{"formula": "diamond (C)", "case": "H_i–S_C, charge state +1, C_3v symmetry", "xc": "DFT-r2SCAN", "H–S bond length at the defect [Å]": 1.275, "total spin magnetic moment [μB]": 0}